Calculated properties

Crystal; Symmetry; Method; net magnetic moment μ [Bohr magnetons per atom]
Co₄Mn₂SiGe; P4/mmm, no. 123; HSE06; 1.28